GGA-PBEsol gives hexagonal La5ZnPb3 (P63/mcm, hexagonal) (under biaxial strain of -0.8% in the (0001) plane) a calculated E_gap of 0.00 eV. TPSS gives orthorhombic Sr2ZrPbO6 (Pmna, orthorhombic) (remark: doubtful: it includes the strain energy of another functional's geometry) an energy relative to the ordered C2/m structure of 3.393 meV per atom. WC predicts that cubic Cr4N (Pm-3m, cubic) has a density of electronic states g(E) within roughly 0.2 eV on either side of the Fermi level of 1.256 states/eV per atom. HISS gives tetragonal HfTiNi2Ge4 (P4mm, tetragonal) a density of electronic states g(E) within roughly 0.2 eV on either side of the Fermi level of 0.355 states/eV per atom, a Hill shear modulus of 74.88 GPa, a VRH Young's modulus of 190.6 GPa, an elastic constant C11 of 223.1 GPa, an elastic constant C12 of 96.61 GPa and an elastic constant C13 of 100.5 GPa. GGA-PBEsol gives monoclinic SrBa4O5 (C2/m, monoclinic) a Ba-site bond length averaged over the 6 nearest neighbours of 2.733 Å. r²SCAN-L gives monoclinic RbAg2AuS2 (C2/m, monoclinic) (C2/m configuration, 33% heteroatomic pairs) a directionally averaged hole effective mass (harmonic mean) of 0.657 mₑ. As measured, BeSe (zincblende, F-43m) has a smallest direct gap of 5.5 eV (direct gap at zone centre). evGW0@r²SCAN gives BeSe (P63/mmc) a calculated min. direct gap of 3.522 eV. MS-B86bl predicts that tetragonal LaPt2Al2 (P4/nmm, tetragonal) has a ΔHf of -1.14 eV atom⁻¹. As measured, unstrained NbS2 (2H, P63/mmc) has a band gap of 0 eV (a metal, no gap). r²SCAN+D3(BJ) predicts that 2H-niobium(IV) sulfide (P63/mmc, hexagonal) (under uniaxial strain of +2% in the [11-20] direction, other dimensions fixed) has a calculated E_gap of 0.00 eV. r2SCAN meta-GGA predicts that Pb4GeS4Se (R3m) has a ΔHf of -0.55 eV atom⁻¹. HSEsol gives triclinic Ge2BiSbTe5 (P1, triclinic) a calculated E_gap of 0.25 eV. BEEF-vdW gives Co2Nb3Ge4 (C2/m) (remark: doubtful: it includes the strain energy of another functional's geometry) a ΔHf of -0.17 eV atom⁻¹.